{"compound": "an isolated pair of neutral As and I atoms", "system": "lowest electronic state found, classical scattering by the repulsive part of the potential, I striking As at rest, by laboratory energy", "method": "scalar-relativistic r2SCAN", "remark": "not checked against measurements", "nuclear contribution to the stopping cross section at 269 eV [eV Å²]": 634, "nuclear contribution to the stopping cross section at 808 eV [eV Å²]": 1180, "nuclear contribution to the stopping cross section at 2694 eV [eV Å²]": 2180, "nuclear contribution to the stopping cross section at 8081 eV [eV Å²]": 3410}
{"compound": "an isolated pair of neutral Sc and Te atoms", "system": "lowest electronic state found, classical scattering by the repulsive part of the potential, Sc striking Te at rest, by laboratory energy", "method": "scalar-relativistic r2SCAN", "remark": "not checked against measurements", "nuclear contribution to the stopping cross section at 135 eV [eV Å²]": 252, "nuclear contribution to the stopping cross section at 406 eV [eV Å²]": 453, "nuclear contribution to the stopping cross section at 1352 eV [eV Å²]": 761, "nuclear contribution to the stopping cross section at 4057 eV [eV Å²]": 1150}
{"compound": "an isolated pair of neutral F and Ni atoms", "system": "lowest electronic state found, classical scattering by the repulsive part of the potential, Ni striking F at rest, by laboratory energy", "method": "scalar-relativistic r2SCAN", "remark": "not checked against measurements", "nuclear contribution to the stopping cross section at 409 eV [eV Å²]": 339, "nuclear contribution to the stopping cross section at 1227 eV [eV Å²]": 583, "nuclear contribution to the stopping cross section at 4089 eV [eV Å²]": 955, "nuclear contribution to the stopping cross section at 12268 eV [eV Å²]": 1320}
{"compound": "isolated neutral P–Hg diatomic system", "system": "stationary Hg atom bombarded by P at the stated lab energy, classical treatment, repulsive wall only, lowest state found", "method": "scalar-relativistic r2SCAN", "remark": "not checked against measurements", "nuclear contribution to the stopping cross section at 115 eV [eV Å²]": 111, "nuclear contribution to the stopping cross section at 346 eV [eV Å²]": 209, "nuclear contribution to the stopping cross section at 1154 eV [eV Å²]": 374, "nuclear contribution to the stopping cross section at 3463 eV [eV Å²]": 567}
{"compound": "isolated neutral Cr–Mo diatomic system", "system": "stationary Mo atom bombarded by Cr at the stated lab energy, classical treatment, repulsive wall only, lowest state found", "method": "scalar-relativistic r2SCAN", "remark": "not checked against measurements", "nuclear contribution to the stopping cross section at 154 eV [eV Å²]": 246, "nuclear contribution to the stopping cross section at 463 eV [eV Å²]": 488, "nuclear contribution to the stopping cross section at 1542 eV [eV Å²]": 942, "nuclear contribution to the stopping cross section at 4626 eV [eV Å²]": 1460}
{"compound": "isolated neutral Ne–Sb diatomic system", "system": "stationary Ne atom bombarded by Sb at the stated lab energy, classical treatment, repulsive wall only, lowest state found", "method": "scalar-relativistic r2SCAN", "remark": "not checked against measurements", "nuclear contribution to the stopping cross section at 703 eV [eV Å²]": 593, "nuclear contribution to the stopping cross section at 2110 eV [eV Å²]": 1080, "nuclear contribution to the stopping cross section at 7034 eV [eV Å²]": 1740, "nuclear contribution to the stopping cross section at 21101 eV [eV Å²]": 2460}
{"compound": "isolated neutral Ne–Ti diatomic system", "system": "stationary Ti atom bombarded by Ne at the stated lab energy, classical treatment, repulsive wall only, lowest state found", "method": "scalar-relativistic r2SCAN", "remark": "not checked against measurements", "nuclear contribution to the stopping cross section at 142 eV [eV Å²]": 152, "nuclear contribution to the stopping cross section at 426 eV [eV Å²]": 243, "nuclear contribution to the stopping cross section at 1422 eV [eV Å²]": 389, "nuclear contribution to the stopping cross section at 4265 eV [eV Å²]": 493}
{"compound": "isolated neutral F–In diatomic system", "system": "stationary In atom bombarded by F at the stated lab energy, classical treatment, repulsive wall only, lowest state found", "method": "scalar-relativistic r2SCAN", "remark": "not checked against measurements", "nuclear contribution to the stopping cross section at 117 eV [eV Å²]": 90.7, "nuclear contribution to the stopping cross section at 350 eV [eV Å²]": 160, "nuclear contribution to the stopping cross section at 1165 eV [eV Å²]": 265, "nuclear contribution to the stopping cross section at 3496 eV [eV Å²]": 368}
{"compound": "isolated neutral Si–Sn diatomic system", "system": "stationary Sn atom bombarded by Si at the stated lab energy, classical treatment, repulsive wall only, lowest state found", "method": "scalar-relativistic r2SCAN", "remark": "not checked against measurements", "nuclear contribution to the stopping cross section at 124 eV [eV Å²]": 148, "nuclear contribution to the stopping cross section at 371 eV [eV Å²]": 270, "nuclear contribution to the stopping cross section at 1237 eV [eV Å²]": 469}
{"compound": "isolated neutral P–K diatomic system", "system": "stationary K atom bombarded by P at the stated lab energy, classical treatment, repulsive wall only, lowest state found", "method": "scalar-relativistic r2SCAN", "remark": "not checked against measurements", "nuclear contribution to the stopping cross section at 179 eV [eV Å²]": 298, "nuclear contribution to the stopping cross section at 538 eV [eV Å²]": 505, "nuclear contribution to the stopping cross section at 1792 eV [eV Å²]": 720, "nuclear contribution to the stopping cross section at 5377 eV [eV Å²]": 931}
{"compound": "isolated neutral B–Ag diatomic system", "system": "stationary B atom bombarded by Ag at the stated lab energy, classical treatment, repulsive wall only, lowest state found", "method": "scalar-relativistic r2SCAN", "remark": "not checked against measurements", "nuclear contribution to the stopping cross section at 1098 eV [eV Å²]": 428, "nuclear contribution to the stopping cross section at 3294 eV [eV Å²]": 758, "nuclear contribution to the stopping cross section at 10979 eV [eV Å²]": 1170, "nuclear contribution to the stopping cross section at 32936 eV [eV Å²]": 1510}
{"compound": "an isolated pair of neutral Sn and Xe atoms", "system": "lowest electronic state found, classical scattering by the repulsive part of the potential, Xe striking Sn at rest, by laboratory energy", "method": "scalar-relativistic r2SCAN", "remark": "not checked against measurements", "nuclear contribution to the stopping cross section at 211 eV [eV Å²]": 636, "nuclear contribution to the stopping cross section at 632 eV [eV Å²]": 1190, "nuclear contribution to the stopping cross section at 2106 eV [eV Å²]": 2240, "nuclear contribution to the stopping cross section at 6318 eV [eV Å²]": 3580}
{"compound": "an isolated pair of neutral Mg and V atoms", "system": "lowest electronic state found, classical scattering by the repulsive part of the potential, Mg striking V at rest, by laboratory energy", "method": "scalar-relativistic r2SCAN", "remark": "not checked against measurements", "nuclear contribution to the stopping cross section at 148 eV [eV Å²]": 196, "nuclear contribution to the stopping cross section at 443 eV [eV Å²]": 317, "nuclear contribution to the stopping cross section at 1477 eV [eV Å²]": 472, "nuclear contribution to the stopping cross section at 4431 eV [eV Å²]": 635}
{"compound": "isolated neutral Xe–Ba diatomic system", "system": "stationary Ba atom bombarded by Xe at the stated lab energy, classical treatment, repulsive wall only, lowest state found", "method": "scalar-relativistic r2SCAN", "remark": "not checked against measurements", "nuclear contribution to the stopping cross section at 196 eV [eV Å²]": 691, "nuclear contribution to the stopping cross section at 587 eV [eV Å²]": 1230, "nuclear contribution to the stopping cross section at 1956 eV [eV Å²]": 2160, "nuclear contribution to the stopping cross section at 5868 eV [eV Å²]": 3390}
{"compound": "isolated neutral V–Kr diatomic system", "system": "stationary V atom bombarded by Kr at the stated lab energy, classical treatment, repulsive wall only, lowest state found", "method": "scalar-relativistic r2SCAN", "remark": "not checked against measurements", "nuclear contribution to the stopping cross section at 264 eV [eV Å²]": 513, "nuclear contribution to the stopping cross section at 793 eV [eV Å²]": 921, "nuclear contribution to the stopping cross section at 2645 eV [eV Å²]": 1570, "nuclear contribution to the stopping cross section at 7935 eV [eV Å²]": 2300}
{"compound": "isolated neutral Ne–Cu diatomic system", "system": "stationary Cu atom bombarded by Ne at the stated lab energy, classical treatment, repulsive wall only, lowest state found", "method": "scalar-relativistic r2SCAN", "remark": "not checked against measurements", "nuclear contribution to the stopping cross section at 132 eV [eV Å²]": 124, "nuclear contribution to the stopping cross section at 395 eV [eV Å²]": 213, "nuclear contribution to the stopping cross section at 1318 eV [eV Å²]": 336, "nuclear contribution to the stopping cross section at 3953 eV [eV Å²]": 466}